Simulation summary

Q: What does r²SCAN give for SbZr₃ (#82)?
A: The minimum swap energy ΔE_swap over pairs of unlike atoms is 2.48 eV.

Q: What does r²SCAN give for Ni3Ga (Pm-3m)?
A: The minimum swap energy ΔE_swap over pairs of unlike atoms is 0.88 eV.

Q: What does r²SCAN give for CsCl-type TmCd (Pm-3m)?
A: The minimum swap energy ΔE_swap over pairs of unlike atoms is 1.81 eV.

Q: What does r²SCAN give for Zr6RuBi2 (P-62m)?
A: The minimum swap energy ΔE_swap over pairs of unlike atoms is 1.39 eV.